1. vacancy-compensated Sr-doped Hf0.5Zr0.5O2 (monoclinic, P21/c) with 3.12% Sr on cation sites and 1.56% vacancies on O sites, clamped to the polar phase's (111) plane at +3% biaxial strain, in its own lowest orientation, one quasi-random Zr16Hf15SrO63 cell: r2SCAN meta-GGA (remark: not checked against measurements) energy relative to the polar Pca21 film -43.4 meV per formula unit
2. vacancy-compensated Lu-doped ZrO2 (monoclinic, P21/c) with 6.25% Lu on cation sites and 1.56% vacancies on O sites, clamped to the polar phase's (111) plane at +2% biaxial strain, in its own lowest orientation, one quasi-random Zr30Lu2O63 cell: r2SCAN meta-GGA (remark: not checked against measurements) energy relative to the polar Pca21 film -10.5 meV per formula unit
3. polar orthorhombic (Pca21) Hf0.5Zr0.5O2 with Ba on 3.12% of the cation sites and compensating vacancies on 1.56% of the O sites, clamped to the polar phase's (111) plane at -2% biaxial strain, in its own lowest orientation, one quasi-random Zr16Hf15BaO63 cell: DFT-LDA (remark: not checked against measurements) energy relative to the polar Pca21 film 0.0 meV per formula unit
4. antipolar orthorhombic (Pbca) ZrO2 doped with 12.5 cat.% Gd, charge-compensated by oxygen vacancies on 3.12% of the O sites, clamped to the polar phase's (001) plane at +2% biaxial strain, in its own lowest orientation, one quasi-random Zr28Gd4O62 cell: DFT-LDA (remark: not checked against measurements; a more distorted form of the stress-free polar phase is lower) energy relative to the polar Pca21 film -28.0 meV per formula unit
5. polar orthorhombic (Pca21) HfO2 with Gd on 6.25% of the cation sites and compensating vacancies on 1.56% of the O sites, clamped to the polar phase's (001) plane at -3% biaxial strain, in its own lowest orientation, one quasi-random Hf30Gd2O63 cell: DFT (PBEsol) (remark: not checked against measurements) energy relative to the polar Pca21 film -59.8 meV per formula unit
6. Er-doped tetragonal (P42/nmc) ZrO2 with Er on 6.25% of cation sites and compensating vacancies on 1.56% of O sites, clamped to the polar phase's (111) plane at +2% biaxial strain, in its own lowest orientation, one quasi-random Zr30Er2O63 cell: DFT (PBEsol) (remark: the same calculation in r2SCAN+rVV10 missed its lab check; the tetragonal cell is distorted, and is tetragonal only on average) energy relative to the polar Pca21 film -9.6 meV per formula unit
7. polar orthorhombic (Pca21) Hf0.5Zr0.5O2 with Ba on 6.25% of the cation sites and compensating vacancies on 3.12% of the O sites, clamped to the polar phase's (111) plane at -2% biaxial strain, in its own lowest orientation, one quasi-random Hf15Zr15Ba2O62 cell: DFT (PBEsol) (remark: not checked against measurements) energy relative to the polar Pca21 film 0.0 meV per formula unit
8. Sc-doped tetragonal (P42/nmc) Hf0.5Zr0.5O2 with Sc on 12.5% of cation sites and compensating vacancies on 3.12% of O sites, clamped to the polar phase's (111) plane at +2% biaxial strain, in its own lowest orientation, one quasi-random Hf14Zr14Sc4O62 cell: DFT (PBEsol) (remark: the same calculation in r2SCAN+rVV10 missed its lab check; the polar phase is strongly distorted; the tetragonal cell is distorted, and is tetragonal only on average) energy relative to the polar Pca21 film -16.2 meV per formula unit